Task: estimate the PBE+D3(BJ) result for orthorhombic Al2As2GaInSb2 (space group Pmm2, no. 25).
Answer: calculated band gap 0.27 eV

Q: What does GGA-PBE give for a slab model of the (111) surface of In (approx. thickness 10 Å, Mg instead of the outermost In)?
A: The work function is 3.96 eV.

Task: estimate the GGA-PBEsol result for the (001) surface of δ′-Ti2N (space group I41/amd) (8.8 Å film).
Answer: density of states within about 0.2 eV of the Fermi level 0.557 states/eV per atom

Task: estimate the HSE06@PBE result for a (110) film of InSb (about 9 Å thick).
Answer: electron affinity 3.67 eV